Simulation summary

HSE06+SOC run on elpasolite-type (NH4)2NaAlF6, conduction-band electrons finished: S at carrier concentration 1e+18 cm⁻³ and T = 900 K = -556 μV/K, S at carrier concentration 1e+19 cm⁻³ and T = 900 K = -359 μV/K, S at carrier concentration 1e+20 cm⁻³ and T = 900 K = -173 μV/K
r2SCAN+SOC run on BaSrAuP in F-43m, conduction-band electrons (remark: The undoped crystal's own electrons and holes change the coefficient by 10 μV/K or more up to 10¹⁹ per cm³ at 900 K, and the second set's often at heavier doping and lower temperature too. Those values hang on the gap, and on giving electrons and holes the same relaxation time. r2SCAN usually makes a gap too narrow. HSE06 gives these bands a gap of 0.91 eV) finished: S at carrier concentration 1e+18 cm⁻³ and T = 900 K = -320 μV/K, S at carrier concentration 1e+19 cm⁻³ and T = 900 K = -427 μV/K, S at carrier concentration 1e+20 cm⁻³ and T = 900 K = -247 μV/K, S at carrier concentration 1e+21 cm⁻³ and T = 900 K = -98 μV/K